DFT results

With r2SCAN, we obtain for tetragonal intermetallic CsGa3 [#119] a calculated electronic band gap of 0.3 eV.